DFT results

Within SevenNet-0 (machine-learned potential), LiNiO2 (P4/mmm) is found to have a compression modulus of 144 GPa.
S3W (P4/nmm) was studied in PET-OMAD-S (machine-learned potential) (remark: doubtful: it relaxed to a cell whose proportions differ from the given one's by over 8%), where its compression modulus equals 24 GPa.
AlSb (lattice parameters set to GaSb values) was studied in PBE, where its compression modulus equals 50 GPa. Measurements on unstrained AlSb (F-43m) find a bulk modulus of 58.1 GPa.
Within PBE, L12 NbRu3 is found to have a compression modulus of 270 GPa.
GeNiPd (P3m1) was studied in MACE-MPA-0 (machine-learned potential), where its compression modulus equals 126 GPa.
Within MACE-MPA-0 (machine-learned potential), InScTe3 (Cc) (remark: doubtful: it relaxed to a cell whose proportions differ from the given one's by over 8%) is found to have a compression modulus of 15 GPa.
Within MACE-MPA-0 (machine-learned potential), Cr5N12Ta5 (P321) is found to have a compression modulus of 173 GPa.
Within PBE+D3(BJ), ordered Hg0.5Zn0.5Se (P3m1) is found to have a compression modulus of 53 GPa.
Ba2LaNbO6 (C2/m) was studied in PBEsol, where its compression modulus equals 130 GPa.
CaYPS (P4/mmm) (on the lattice of CaYAsS) was studied in SevenNet-0 (machine-learned potential), where its compression modulus equals 56 GPa.
Within MACE-MPA-0 (machine-learned potential), NiRu (P4/mmm) is found to have a compression modulus of 254 GPa.
AlGa2LuO6 (Cm) was studied in MACE-MPA-0+D3(BJ) (machine-learned potential), where its compression modulus equals 147 GPa.
Within r2SCAN+D3(BJ), In3P2Sb (P3m1) is found to have a compression modulus of 56 GPa.
Hg3S2Se (Cm) was studied in MACE-MPA-0 (machine-learned potential), where its compression modulus equals 44 GPa.
Within PET-MAD-S 1.6 (machine-learned potential), AsCu3P (Pmm2) is found to have a compression modulus of 98 GPa.
Within PBEsol+D3, NiAs-type MgTe is found to have a compression modulus of 50 GPa.
Within PET-OMAD-S (machine-learned potential), ordered In0.4Ga0.4Al0.2N (C222) is found to have a compression modulus of 161 GPa.
α-quartz O2Si (P3_221) was studied in SevenNet-0 (machine-learned potential), where its compression modulus equals 35 GPa. Measurements on it find a bulk modulus of 36.6 GPa (quartz, isotropic polycrystalline average).
Within EAM (force field), Ta5W3 (P2/m) is found to have a compression modulus of 229 GPa.
Within PET-OMat-S (machine-learned potential), Ni3Sc (Pm-3m) (lattice parameters set to ScPt3 values) is found to have a compression modulus of 34 GPa.
Within PET-OMat-S+D3(BJ) (machine-learned potential), InP (R-3m) is found to have a compression modulus of 58 GPa. In the lab, InP (cubic, F-43m) shows a bulk modulus of 71 GPa.
hexagonal close-packed Pd (initial structure: hcp) was studied in EAM (force field), where its compression modulus equals 192 GPa. In experiments on Pd (fcc, Fm-3m), the bulk modulus is 195 GPa (0 K).
Within GFN1-xTB (tight binding), In2Ga3AlN6 (Cm) is found to have a compression modulus of 90 GPa.
Within PBE+D3(BJ), CdSeSnTe (Pmm2) is found to have a compression modulus of 37 GPa.